Calculated properties

We ran r²SCAN on Cu2Ga5O2N [P2/m, No. 10] (without spin polarization) and found that its formation energy per atom is -0.81 eV atom⁻¹.